First-principles data

formula & symmetry & system & theory & remark & result & measured \\
\hline
γ-indium monoselenide & - & - & PET-OMat-S+D3(BJ) (machine-learned potential) & - & cell volume per atom 29 A^3/atom & - \\
GeC7 & P-43m & +0.5% biaxial strain in the (001) plane & HSEsol & - & calculated band gap E$_g$ 3.2 eV & - \\
SiO$_2$ (silica) & I-4m2 & +1.5% isotropic strain within the (100) plane & PBEsol & - & c-axis length 12.36 angstrom; mass per unit volume 1.544 g cm⁻³; nearest-neighbor distance averaged over all atoms 1.628 angstrom; smallest first-neighbour distance of silicon 1.621 angstrom; longest Si bond length in the first coordination shell 1.640 angstrom; lattice strain perpendicular to the (100) planes -1.180 % & unstrained SiO2 (hexagonal quartz-like): density 2.65 g/cm³ \\
zinc blende SnGe & - & at a pressure of 4 GPa & r2SCAN & - & cell volume per atom 27 A^3/atom & - \\
Ru$_2$AsS & Pmm2 & at a pressure of 15 GPa & PBEsol & - & calculated band gap E$_g$ 0.0 eV & - \\
matlockite-type SrFCl & P4/nmm & ε = +3% along [100], all other strain components zero & PBEsol & - & directional harmonic mean hole mass ⟨1/m$_h$*⟩⁻¹ 1.462 m_0; elastic strain energy 4.213 meV/atom; uniaxial stress σ (positive in tension) 2.552 GPa & - \\
Ni$_5$CdO$_8$ & P1 & - & r2SCAN & - & magnetic moment per atom 0.1 μ_B/atom & - \\
Pb4SSe2Te & Pmmm & - & r2SCAN & - & Debye temperature from elastic constants 202.8 K & - \\
Pb5Ge7 & C2 & - & LDA & - & cell volume per atom 24 A^3/atom & - \\
AgGaSeTe & P3m1 & ε = -2.4% along [0001], all other strain components zero & PET-OMat-S (machine-learned potential) & - & elastic strain energy 3.748 meV/atom; uniaxial stress σ (positive in tension) -2.219 GPa & - \\
GeSi$_3$ & Fmm2 & +1% isotropic strain within the (100) plane & PET-MAD-S 1.6 (machine-learned potential) & - & elastic strain energy 2.137 meV/atom; half-trace of the in-plane stress tensor (compression negative) 1.552 GPa & - \\
Ba$_2$ZrTiO$_6$ & P4/mmm & +0.5% isotropic strain within the (100) plane & rigid-ion Morse (force field) & without LO-TO splitting & top zone-centre optical mode 893 cm⁻¹ & - \\